First-principles data

crystal; space group; system; functional; result
hexagonal Mg2RhAl3; P6_3/mmc, #194; -; DFT-PBEsol; "lowest Γ-point phonon frequency excluding acoustic modes (imaginary reported as negative) 106.1 cm⁻¹; phonon-limited in-plane resistivity ρab at 300 K 21.11 μΩ·cm; phonon resistivity ρph parallel to c at T = 300 K 17.53 μΩ·cm; electron-phonon coupling strength λ 0.398; electronic mean free path at T = 300 K 7.623 nm"
rhombohedral MoV2C2; R-3m, #166; in the ZrV2C2 lattice; PET-MAD-S 1.6 (machine-learned potential); lowest Γ-point phonon frequency excluding acoustic modes (imaginary reported as negative) 155.8 cm⁻¹
Sn2Bi2STe4; R3m; on the lattice of Ge2Bi2STe4; r2SCAN+rVV10; lowest Γ-point phonon frequency excluding acoustic modes (imaginary reported as negative) 31.41 cm⁻¹
ScRhPt2; P4/mmm; +2% uniaxial strain along [100]; PET-OMat-S (machine-learned potential); lowest Γ-point phonon frequency excluding acoustic modes (imaginary reported as negative) 116.3 cm⁻¹
cubic BeZn3Te4; P-43m, #215; -; DFT-r2SCAN; "lowest Γ-point phonon frequency excluding acoustic modes (imaginary reported as negative) 60.07 cm⁻¹; mean high-frequency relative permittivity 7.578; n_avg (long-wavelength limit, mean over directions) 2.753; birefringence (ne − no) 0.000"
tetragonal AgLaRu2Ge2; P4mm, #99; -; PET-OMat-S (machine-learned potential); lowest Γ-point phonon frequency excluding acoustic modes (imaginary reported as negative) 64.86 cm⁻¹
orthorhombic CuSi2P3; Imm2, #44; P = 3 GPa; DFT-PBEsol; "lowest Γ-point phonon frequency excluding acoustic modes (imaginary reported as negative) 74.94 cm⁻¹; mean phonon thermal conductivity κph at a temperature of 300 K 27.09 W/m·K; average lattice thermal conductivity of the isotopically pure crystal at 300 K 27.54 W/m·K"
tetragonal Sc2S; P4/nmm, #129; biaxially strained by +0.75% in the (100) plane; DFT-PBEsol; lowest Γ-point phonon frequency excluding acoustic modes (imaginary reported as negative) 93.73 cm⁻¹
tetragonal Au4Ag2ZnCd; I4/mmm, #139; ε_[110] = +2%, uniaxial; DFT-r2SCAN; lowest Γ-point phonon frequency excluding acoustic modes (imaginary reported as negative) 50.03 cm⁻¹
tetragonal ordered CdS0.6Te0.4; I-4m2, #119; -; MACE-MPA-0 (machine-learned potential); lowest Γ-point phonon frequency excluding acoustic modes (imaginary reported as negative) 27.22 cm⁻¹
rhombohedral ZrMo4; R-3m, #166; -; PET-OMat-S (machine-learned potential); lowest Γ-point phonon frequency excluding acoustic modes (imaginary reported as negative) 185.6 cm⁻¹
tetragonal TiMoPd; P4/nmm, #129; -; DFT-HSE06; lowest Γ-point phonon frequency excluding acoustic modes (imaginary reported as negative) 100.7 cm⁻¹